First-principles data

Within DFT (PBE), CuPt-type GaAs0.5Sb0.5 is found to have an average nearest-neighbor distance of 2.539 Å, an a-axis length of 4.228 Å, a c lattice constant of 20.72 Å and an average Ga-site bond length (4 nearest neighbors) of 2.591 Å. Within DFT (r2SCAN), CdSn2O3 (space group C2/m) (+2.4% uniaxial strain along [010], other dimensions held) is found to have an average nearest-neighbor distance of 2.172 Å, a shortest Sn–X distance (X in the first shell) of 2.132 Å and a first-shell Sn bond distance (max.) of 2.231 Å. Within DFT (PBEsol), Al2NP (space group P3m1, No. 156) (+1% (0001) biaxial strain, out-of-plane dimension fixed) is found to have an average nearest-neighbor distance of 2.034 Å, a shortest N–X distance (X in the first shell) of 1.902 Å and a first-shell N bond distance (max.) of 2.070 Å. GeTi3C3Sn (space group P3m1, No. 156) (cell parameters taken from GeNb3C3Sn) was studied in rVV10, where its average nearest-neighbor distance equals 2.166 Å and its first-shell ⟨d⟩ at the Ti site equals 2.047 Å. ZrSiC2 (space group P3m1, No. 156) (+2% (0001) biaxial strain, out-of-plane dimension fixed) was studied in DFT (PBEsol), where its average nearest-neighbor distance equals 1.996 Å, its shortest Zr–X distance (X in the first shell) equals 2.122 Å and its first-shell Zr bond distance (max.) equals 2.264 Å. Within DFT (LDA), ordered GaAs0.2Sb0.8 (space group P4/mmm, No. 123) (cell parameters taken from In5AsSb4) is found to have an average nearest-neighbor distance of 2.982 Å and an average Ga-site bond length (14 nearest neighbors) of 3.395 Å. Within rev-vdW-DF2, MoSbI (space group P-6m2, No. 187) (cell parameters taken from MoAsI) is found to have an average nearest-neighbor distance of 2.724 Å and an average Sb-site bond length (3 nearest neighbors) of 2.700 Å. Within PBE+D3(BJ), ordered WSe1.25Te0.75 (space group Cm, No. 8) (+1.6% (100) biaxial strain, out-of-plane dimension fixed) is found to have an average nearest-neighbor distance of 2.594 Å, a shortest Se–X distance (X in the first shell) of 2.536 Å and a first-shell Se bond distance (max.) of 2.565 Å. Within DFT (PBEsol), ordered SnS0.5Se0.5 (space group R-3m, No. 166) (cell parameters taken from Ge2SSe) is found to have an average nearest-neighbor distance of 2.703 Å and an average Sn-site bond length (6 nearest neighbors) of 2.725 Å. A two-dimensional crystal of HfSTe was studied in DFT (PBEsol), where its average nearest-neighbor distance equals 2.647 Å, its thickness t measured between outermost atomic centres equals 3.389 Å, its a-axis length equals 3.641 Å and its average Hf-site bond length (6 nearest neighbors) equals 2.711 Å. A two-dimensional crystal of TiSTe (uniaxial ε = +1% along the shortest lattice translation) was studied in DFT (r2SCAN), where its average nearest-neighbor distance equals 2.533 Å, its thickness t measured between outermost atomic centres equals 3.052 Å, its shortest S–X distance (X in the first shell) equals 2.402 Å, its first-shell S bond distance (max.) equals 2.409 Å and its in-plane strain perpendicular to the loading direction equals -0.251 %. InNaSTe (space group Pmm2, No. 25) (cell parameters taken from NaBiSTe) was studied in DFT (PBE), where its average nearest-neighbor distance equals 2.858 Å and its first-shell ⟨d⟩ at the In site equals 3.009 Å.